Crystal, Symmetry, Theory, Net moment [μB per atom]
MnMoO4, F-43m, PBE, 0.00